Simulation summary

Q: What does DFT-r2SCAN give for V_Ge near the interface of HfO₂/SiO₂ on Si₀.₇₅Ge₀.₂₅(001) strained to Si (1.7 Å into the Si₀.₇₅Ge₀.₂₅ from interface 4, lower (001) Si₀.₇₅Ge₀.₂₅ surface against SiO₂, 4 Si nearest neighbours) (remark: one site in one model; the defect moves or rebonds away from this site; includes a wider rearrangement of the stack; the same calculation in HSE06 missed its lab check)?
A: The effective correlation energy U (charge 0) is 2.08 eV and the effective correlation energy U (charge -1) is 0.02 eV.

Q: What does DFT-r2SCAN give for an O atom (bonded to 3 In and 1 Ga; 3.52 Å from the defect) at interstitial H (charge +1; as a hydroxyl; nearest metals Ga at 2.4 Å, Ga at 2.6 Å, Ga at 2.8 Å, In at 3.1 Å and Zn at 3.1 Å) in a-In–Ga–Zn–O with cation ratio In:Ga:Zn = 2:1:1 (remark: not checked against measurements; a learned potential made the glass; without the cell's charged background, about 0.2 eV higher per unit of positive charge; with the core hole its sign may differ)?
A: The initial-state O 1s binding-energy shift (relative to its element's mean in the defect-free film) is 0.23 eV and the initial-state O 1s binding-energy shift (relative to the same atom without the defect) is 0.05 eV.

Q: What does PBEsol on HSE06 geometries give for Sr on Hf's site next to W on Hf's site in HfZrO4 in Pc (polar orthorhombic phase, Hf and Zr in alternate (001) planes, charge +1, spin 1/2, about C1 symmetry, nucleus: O with 1 Hf at 2.08 Å, 1 O at 2.08 Å, 1 Zr at 2.10 Å and 1 Sr at 2.32 Å, with the most spin) (remark: this charge is never the stable one)?
A: The isotropic ¹⁷O hyperfine coupling a is -36.4 MHz, the axial ¹⁷O hyperfine coupling b (A∥ = a + 2b) is -78.8 MHz, the quadrupole coupling eQVzz/h of ¹⁷O is -7.65 MHz and the net spin on the atom (in its Voronoi cell) is 0.501 electrons.

Task: estimate the PBEsol ΔSCF on r2SCAN+rVV10 geometries result for an F atom (bonded to Ti of the surface) of reacted F2 (split into 2 × F (on Ti)) on chlorinated rutile TiO2(110), with 2.6 terminal Cl and 2.6 bridging Cl per nm² (coverage 0.87 per nm²) (remark: not checked against measurements; other products may be lower).
Answer: core-level F 1s binding-energy shift (relative to F bonded to F in gaseous F2) -6.53 eV

Task: estimate the HSE06 on r2SCAN geometries result for the 12 Ga atoms in amorphous In-Ga-Zn oxide (In:Ga:Zn = 2:1:3) (defect-free, quenched sample 7) (remark: such values missed their lab check; a learned potential made the glass).
Answer: mean size of the quadrupole coupling C_Q of ⁷¹Ga (over all) 16.7 MHz and mean size of the quadrupole coupling C_Q of ⁷¹Ga (over the 11 bonded to 4 O) 16.4 MHz

Q: What does r2SCAN on HSE06 geometries give for a Fe_Ga-F_O pair in beta-Ga₂O₃ (charge +1, spin 5/2, on the O site with 3 Ga at a mean 1.91 Å and the Ga site with 6 O at a mean 2.00 Å, about C1 symmetry, nucleus: O with 3 Ga at 1.87 to 2.12 Å and 1 Fe at 1.98 Å, 1.98 Å from the atom with the most spin)?
A: The quadrupole coupling eQVzz/h of ¹⁷O is -2.25 MHz and the net spin on the atom (in its Voronoi cell) is 0.144 electrons.

Q: What does r2SCAN+rVV10 give for an N atom (bonded to 2 C and Al) of intact adsorbed Al(NMe2)3 on hydroxyl-covered monoclinic HfO₂(1̄11) with OH densities of 2.3 nm⁻² (terminal) and 2.3 nm⁻² (bridging) (surface concentration Γ = 0.76 nm⁻²)?
A: The bond length N-C is 1.44 Å, the bond length N-Al is 1.83 Å and the height above the adsorbate-free surface's top heavy atom is 2.6 Å.

Task: estimate the r2SCAN+rVV10 result for the reaction O-AlMe(OiPr)* + OH → O-Al(OH)(OiPr)* + Me (ligand's substitution by a radical; following O-H* + AlMe2(OiPr) → O-AlMe(OiPr)* + CH4; the grafted Al is bonded to one O and one OH of the surface) on silanol-terminated SiO₂(101) in the α-cristobalite structure, α_OH = 4.9 OH/nm² (single silanols only) (lateral cell area of 1.63 nm²) (remark: an electron probably moves on adsorption; the saddle may be that of another motion; the surface has already gained unpaired spins).
Answer: zero-point correction to the activation barrier (from the adsorbed state) 0.00 eV